1. Si, Zn_Si, charge -1, spin 1/2, about Cs symmetry, nucleus: Si with 4 Si at 2.36 Å, 5.94 Å from the atom with the most spin, mean of 2 alike: r2SCAN on HSE06 geometries (remark: the isotropic part lacks core polarization) Si-29 contact hyperfine constant -14.9 MHz, anisotropic HF interaction constant b for ²⁹Si (defined by A∥ = a + 2b) -4.27 MHz